DFT results

* rearranged OH-bearing amorphous Al₂O₃ surface at an adsorbed HCl coverage of 3.6 nm⁻², cell area 1.11 nm²: r2SCAN+rVV10 (remark: a rebuilt layer, which a real surface needn't reach; from a provisional projection; one patch of a glass that a learned potential made) avg. ICOHP (O–Al back bonds, intact), before modification, surface O binding 1 added H -5.30 eV, mean ICOHP of remaining oxygen–aluminum back bonds after the modification at surface O attached to 1 added H -5.18 eV